Computed values

When Y2GeSi2 (space group Immm) is calculated with r²SCAN, the resistivity times mean free path along worst axis is 29.9 ×10⁻¹⁶ Ω m².
When Mg3Pd2Cu (space group P4/mmm) is calculated with r²SCAN, the resistivity times mean free path along worst axis is 9.51 ×10⁻¹⁶ Ω m².
When La4Pt7 (space group C222, orthorhombic) is calculated with r²SCAN, the resistivity times mean free path along worst axis is 38.6 ×10⁻¹⁶ Ω m².
We ran r²SCAN+rVV10 on BaSrPtAl (space group R3m) and found that its resistivity times mean free path along worst axis is 58.9 ×10⁻¹⁶ Ω m² and its spin polarisation of current is -34 %.